Formula & Space group & Method & Average electron effective mass [m_e] \\
\hline
Mg2Zn4Se5Te & P3m1 & HISS & 0.17 \\
BaSrZn4O6 & C2/m & r2SCAN & 0.31 \\